Within HSE06+SOC, electrons in Ag2Te2O7 (space group Imma) is found to have a Seebeck coefficient at 600 K (doping 1e+18 per cm³) of -472 μV/K, a Seebeck coefficient at 600 K (doping 1e+19 per cm³) of -298 μV/K and a Seebeck coefficient at 600 K (doping 1e+20 per cm³) of -123 μV/K.
Hole carriers in cubic sodium sulphide was studied in r²SCAN+SOC, where its Seebeck coefficient at 600 K (doping 1e+18 per cm³) equals 876 μV/K, its Seebeck coefficient at 600 K (doping 1e+19 per cm³) equals 678 μV/K, its Seebeck coefficient at 600 K (doping 1e+20 per cm³) equals 480 μV/K and its Seebeck coefficient at 600 K (doping 1e+21 per cm³) equals 284 μV/K.
Electron transport in monoclinic InGeO$_{3}$ (space group C2/c, #15) was studied in HSE06+SOC, where its Seebeck coefficient at 600 K (doping 1e+18 per cm³) equals -714 μV/K, its Seebeck coefficient at 600 K (doping 1e+19 per cm³) equals -516 μV/K, its Seebeck coefficient at 600 K (doping 1e+20 per cm³) equals -319 μV/K and its Seebeck coefficient at 600 K (doping 1e+21 per cm³) equals -134 μV/K.
Electron transport in tetragonal molybdenum disilicide was studied in HSE06+SOC, where its Seebeck coefficient at 600 K (doping 1e+18 per cm³) equals 4 μV/K, its Seebeck coefficient at 600 K (doping 1e+19 per cm³) equals 4 μV/K, its Seebeck coefficient at 600 K (doping 1e+20 per cm³) equals 4 μV/K and its Seebeck coefficient at 600 K (doping 1e+21 per cm³) equals -3 μV/K.
Hole carriers in monoclinic BeAs$_{2}$ (space group C2/c, #15) was studied in HSE06+SOC, where its Seebeck coefficient at 600 K (doping 1e+18 per cm³) equals 498 μV/K, its Seebeck coefficient at 600 K (doping 1e+19 per cm³) equals 310 μV/K, its Seebeck coefficient at 600 K (doping 1e+20 per cm³) equals 163 μV/K and its Seebeck coefficient at 600 K (doping 1e+21 per cm³) equals 66 μV/K.
Hole carriers in trigonal SrCu$_{2}$GeS$_{4}$ (space group P3$_{2}$21, #154) was studied in HSE06+SOC, where its Seebeck coefficient at 600 K (doping 1e+18 per cm³) equals 605 μV/K, its Seebeck coefficient at 600 K (doping 1e+19 per cm³) equals 407 μV/K, its Seebeck coefficient at 600 K (doping 1e+20 per cm³) equals 217 μV/K and its Seebeck coefficient at 600 K (doping 1e+21 per cm³) equals 77 μV/K.
Holes in Li2SiO3 (space group Cmc21) was studied in HSE06+SOC, where its Seebeck coefficient at 600 K (doping 1e+18 per cm³) equals 784 μV/K, its Seebeck coefficient at 600 K (doping 1e+19 per cm³) equals 585 μV/K, its Seebeck coefficient at 600 K (doping 1e+20 per cm³) equals 388 μV/K and its Seebeck coefficient at 600 K (doping 1e+21 per cm³) equals 200 μV/K.
Within r²SCAN+SOC, holes in LiSrBi (space group Pnma) (remark: The undoped crystal's own electrons and holes change the coefficient by 10 μV/K or more up to 10¹⁸ per cm³ at 600 K and up to 10¹⁹ at 900 K, and the second set's often at heavier doping and lower temperature too. Those values hang on the gap, and on giving electrons and holes the same relaxation time. r2SCAN usually makes a gap too narrow. HSE06 gives these bands a gap of 0.50 eV) is found to have a Seebeck coefficient at 600 K (doping 1e+18 per cm³) of 351 μV/K, a Seebeck coefficient at 600 K (doping 1e+19 per cm³) of 247 μV/K and a Seebeck coefficient at 600 K (doping 1e+20 per cm³) of 103 μV/K.
Hole carriers in tetragonal cesium lead bromide was studied in r²SCAN+SOC, where its Seebeck coefficient at 600 K (doping 1e+18 per cm³) equals 388 μV/K, its Seebeck coefficient at 600 K (doping 1e+19 per cm³) equals 202 μV/K and its Seebeck coefficient at 600 K (doping 1e+20 per cm³) equals 75 μV/K.
Hole carriers in orthorhombic Y$_{3}$NbO$_{7}$ (space group C222$_{1}$, #20) was studied in HSE06+SOC, where its Seebeck coefficient at 600 K (doping 1e+18 per cm³) equals 690 μV/K, its Seebeck coefficient at 600 K (doping 1e+19 per cm³) equals 493 μV/K, its Seebeck coefficient at 600 K (doping 1e+20 per cm³) equals 299 μV/K and its Seebeck coefficient at 600 K (doping 1e+21 per cm³) equals 135 μV/K.
Within r²SCAN+SOC, mobile holes (h⁺) in CdSO4 (space group Cmcm) is found to have a Seebeck coefficient at 600 K (doping 1e+18 per cm³) of 719 μV/K, a Seebeck coefficient at 600 K (doping 1e+19 per cm³) of 522 μV/K, a Seebeck coefficient at 600 K (doping 1e+20 per cm³) of 329 μV/K and a Seebeck coefficient at 600 K (doping 1e+21 per cm³) of 164 μV/K.
Hole carriers in rhombohedral Cs$_{2}$NaAl$_{3}$F$_{12}$ (space group R$\bar{3}$m, #166) was studied in r²SCAN+SOC (remark: The holes are so heavy that they may hop rather than move in bands, which the calculation assumes), where its Seebeck coefficient at 600 K (doping 1e+18 per cm³) equals 876 μV/K, its Seebeck coefficient at 600 K (doping 1e+19 per cm³) equals 678 μV/K, its Seebeck coefficient at 600 K (doping 1e+20 per cm³) equals 479 μV/K and its Seebeck coefficient at 600 K (doping 1e+21 per cm³) equals 280 μV/K.
Holes in Cs2LiPO4 (space group Cmc21) was studied in HSE06+SOC (remark: The holes are so heavy that they may hop rather than move in bands, which the calculation assumes), where its Seebeck coefficient at 600 K (doping 1e+18 per cm³) equals 814 μV/K, its Seebeck coefficient at 600 K (doping 1e+19 per cm³) equals 616 μV/K, its Seebeck coefficient at 600 K (doping 1e+20 per cm³) equals 418 μV/K and its Seebeck coefficient at 600 K (doping 1e+21 per cm³) equals 220 μV/K.
Within HSE06+SOC, hole carriers in monoclinic SrGe$_{3}$S$_{4}$ (space group Pm, #6) is found to have a Seebeck coefficient at 600 K (doping 1e+18 per cm³) of 608 μV/K, a Seebeck coefficient at 600 K (doping 1e+19 per cm³) of 410 μV/K, a Seebeck coefficient at 600 K (doping 1e+20 per cm³) of 216 μV/K and a Seebeck coefficient at 600 K (doping 1e+21 per cm³) of 60 μV/K.
Within r²SCAN+SOC, electron transport in monoclinic TiSnO$_{3}$ (space group P2$_{1}$/m, #11) is found to have a Seebeck coefficient at 600 K (doping 1e+18 per cm³) of -786 μV/K, a Seebeck coefficient at 600 K (doping 1e+19 per cm³) of -587 μV/K, a Seebeck coefficient at 600 K (doping 1e+20 per cm³) of -390 μV/K and a Seebeck coefficient at 600 K (doping 1e+21 per cm³) of -201 μV/K.
Within r²SCAN+SOC, electron transport in cubic Ba$_{2}$CaSeO$_{6}$ (space group Fm$\bar{3}$m, #225) is found to have a Seebeck coefficient at 600 K (doping 1e+18 per cm³) of -511 μV/K, a Seebeck coefficient at 600 K (doping 1e+19 per cm³) of -315 μV/K, a Seebeck coefficient at 600 K (doping 1e+20 per cm³) of -143 μV/K and a Seebeck coefficient at 600 K (doping 1e+21 per cm³) of -84 μV/K.
Within HSE06+SOC, electrons in Mg3(AsO4)2 (space group P21/c) is found to have a Seebeck coefficient at 600 K (doping 1e+18 per cm³) of -482 μV/K, a Seebeck coefficient at 600 K (doping 1e+19 per cm³) of -286 μV/K and a Seebeck coefficient at 600 K (doping 1e+20 per cm³) of -115 μV/K.
Holes in BiOSe (space group I4/mmm) was studied in HSE06+SOC, where its Seebeck coefficient at 600 K (doping 1e+18 per cm³) equals 737 μV/K, its Seebeck coefficient at 600 K (doping 1e+19 per cm³) equals 544 μV/K, its Seebeck coefficient at 600 K (doping 1e+20 per cm³) equals 346 μV/K and its Seebeck coefficient at 600 K (doping 1e+21 per cm³) equals 149 μV/K.
Within r²SCAN+SOC, electron transport in orthorhombic TiS$_{5}$ (space group Cmcm, #63) (remark: The undoped crystal's own electrons and holes change the coefficient by 10 μV/K or more up to 10¹⁹ per cm³ at 300 K, up to 10²⁰ at 600 K and up to 10²⁰ at 900 K, and the second set's often at heavier doping and lower temperature too. Those values hang on the gap, and on giving electrons and holes the same relaxation time. r2SCAN usually makes a gap too narrow. HSE06 gives these bands a gap of 0.06 eV) is found to have a Seebeck coefficient at 600 K (doping 1e+18 per cm³) of -17 μV/K, a Seebeck coefficient at 600 K (doping 1e+19 per cm³) of -54 μV/K, a Seebeck coefficient at 600 K (doping 1e+20 per cm³) of -99 μV/K and a Seebeck coefficient at 600 K (doping 1e+21 per cm³) of -42 μV/K.
Holes in CdBeS2 (space group I-42d) was studied in r²SCAN+SOC, where its Seebeck coefficient at 600 K (doping 1e+18 per cm³) equals 682 μV/K, its Seebeck coefficient at 600 K (doping 1e+19 per cm³) equals 485 μV/K, its Seebeck coefficient at 600 K (doping 1e+20 per cm³) equals 296 μV/K and its Seebeck coefficient at 600 K (doping 1e+21 per cm³) equals 141 μV/K.
Within r²SCAN+SOC, holes in zinc-blende CdSe (space group F-43m) (remark: The undoped crystal's own electrons and holes change the coefficient by 10 μV/K or more up to 10¹⁸ per cm³ at 900 K, and the second set's often at heavier doping and lower temperature too. Those values hang on the gap, and on giving electrons and holes the same relaxation time. r2SCAN usually makes a gap too narrow. HSE06 gives these bands a gap of 1.39 eV) is found to have a Seebeck coefficient at 600 K (doping 1e+18 per cm³) of 612 μV/K, a Seebeck coefficient at 600 K (doping 1e+19 per cm³) of 414 μV/K, a Seebeck coefficient at 600 K (doping 1e+20 per cm³) of 227 μV/K and a Seebeck coefficient at 600 K (doping 1e+21 per cm³) of 97 μV/K.
Within HSE06+SOC, electron transport in tetragonal Cd$_{2}$GeSiAs$_{4}$ (space group I$\bar{4}$, #82) is found to have a Seebeck coefficient at 600 K (doping 1e+18 per cm³) of -256 μV/K, a Seebeck coefficient at 600 K (doping 1e+19 per cm³) of -110 μV/K and a Seebeck coefficient at 600 K (doping 1e+20 per cm³) of -89 μV/K.
Hole carriers in defect chalcopyrite zinc gallium telluride was studied in r²SCAN+SOC, where its Seebeck coefficient at 600 K (doping 1e+18 per cm³) equals 562 μV/K, its Seebeck coefficient at 600 K (doping 1e+19 per cm³) equals 367 μV/K, its Seebeck coefficient at 600 K (doping 1e+20 per cm³) equals 187 μV/K and its Seebeck coefficient at 600 K (doping 1e+21 per cm³) equals 67 μV/K.
Within HSE06+SOC, electron transport in monoclinic Lu$_{3}$BiO$_{3}$ (space group C2/m, #12) is found to have a Seebeck coefficient at 600 K (doping 1e+18 per cm³) of 400 μV/K, a Seebeck coefficient at 600 K (doping 1e+19 per cm³) of -102 μV/K, a Seebeck coefficient at 600 K (doping 1e+20 per cm³) of -333 μV/K and a Seebeck coefficient at 600 K (doping 1e+21 per cm³) of -138 μV/K.
Within HSE06+SOC, hole carriers in orthorhombic Ba$_{4}$YSbO$_{8}$ (space group Cmmm, #65) (remark: The holes are so heavy that they may hop rather than move in bands, which the calculation assumes) is found to have a Seebeck coefficient at 600 K (doping 1e+18 per cm³) of 777 μV/K, a Seebeck coefficient at 600 K (doping 1e+19 per cm³) of 578 μV/K, a Seebeck coefficient at 600 K (doping 1e+20 per cm³) of 381 μV/K and a Seebeck coefficient at 600 K (doping 1e+21 per cm³) of 190 μV/K.
Electron transport in tetragonal LaIr$_{4}$B$_{4}$ (space group P4$_{2}$/n, #86) was studied in r²SCAN+SOC (remark: The undoped crystal's own electrons and holes change the coefficient by 10 μV/K or more up to 10²¹ per cm³ at 300 K, up to 10²¹ at 600 K and up to 10²¹ at 900 K, and the second set's often at heavier doping and lower temperature too. Those values, of which some even have their sign reversed, hang on the overlap, and on giving electrons and holes the same relaxation time. r2SCAN can close a real gap. HSE06 gives these bands no gap), where its Seebeck coefficient at 600 K (doping 1e+18 per cm³) equals 8 μV/K, its Seebeck coefficient at 600 K (doping 1e+19 per cm³) equals 8 μV/K, its Seebeck coefficient at 600 K (doping 1e+20 per cm³) equals 8 μV/K and its Seebeck coefficient at 600 K (doping 1e+21 per cm³) equals 8 μV/K.
Electron transport in cubic Cd$_{4}$Te$_{3}$Se (space group P$\bar{4}$3m, #215) was studied in r²SCAN+SOC, where its Seebeck coefficient at 600 K (doping 1e+18 per cm³) equals -284 μV/K and its Seebeck coefficient at 600 K (doping 1e+19 per cm³) equals -120 μV/K.
Electron transport in tetragonal Bi$_{3}$O$_{2}$S$_{3}$ (space group I4/mmm, #139) was studied in HSE06+SOC, where its Seebeck coefficient at 600 K (doping 1e+18 per cm³) equals -272 μV/K, its Seebeck coefficient at 600 K (doping 1e+19 per cm³) equals -280 μV/K and its Seebeck coefficient at 600 K (doping 1e+20 per cm³) equals -110 μV/K.
Hole carriers in trigonal ZnPdTeO$_{6}$ (space group P$\bar{3}$1c, #163) was studied in r²SCAN+SOC, where its Seebeck coefficient at 600 K (doping 1e+18 per cm³) equals 829 μV/K, its Seebeck coefficient at 600 K (doping 1e+19 per cm³) equals 631 μV/K, its Seebeck coefficient at 600 K (doping 1e+20 per cm³) equals 432 μV/K and its Seebeck coefficient at 600 K (doping 1e+21 per cm³) equals 232 μV/K.
Hole carriers in monoclinic Sr$_{2}$Bi$_{2}$O$_{2}$Te$_{3}$ (space group C2/m, #12) was studied in r²SCAN+SOC (remark: The undoped crystal's own electrons and holes change the coefficient by 10 μV/K or more up to 10¹⁹ per cm³ at 900 K, and the second set's often at heavier doping and lower temperature too. Those values hang on the gap, and on giving electrons and holes the same relaxation time. r2SCAN usually makes a gap too narrow. HSE06 gives these bands a gap of 0.84 eV), where its Seebeck coefficient at 600 K (doping 1e+18 per cm³) equals 547 μV/K, its Seebeck coefficient at 600 K (doping 1e+19 per cm³) equals 359 μV/K, its Seebeck coefficient at 600 K (doping 1e+20 per cm³) equals 184 μV/K and its Seebeck coefficient at 600 K (doping 1e+21 per cm³) equals 62 μV/K.
Hole carriers in tetragonal In$_{2}$TeSe$_{4}$ (space group I4/m, #87) was studied in HSE06+SOC, where its Seebeck coefficient at 600 K (doping 1e+18 per cm³) equals 778 μV/K, its Seebeck coefficient at 600 K (doping 1e+19 per cm³) equals 579 μV/K, its Seebeck coefficient at 600 K (doping 1e+20 per cm³) equals 381 μV/K and its Seebeck coefficient at 600 K (doping 1e+21 per cm³) equals 186 μV/K.
Within r²SCAN+SOC, hole carriers in monoclinic CdZn$_{2}$Se$_{3}$ (space group Cc, #9) is found to have a Seebeck coefficient at 600 K (doping 1e+18 per cm³) of 608 μV/K, a Seebeck coefficient at 600 K (doping 1e+19 per cm³) of 411 μV/K, a Seebeck coefficient at 600 K (doping 1e+20 per cm³) of 224 μV/K and a Seebeck coefficient at 600 K (doping 1e+21 per cm³) of 92 μV/K.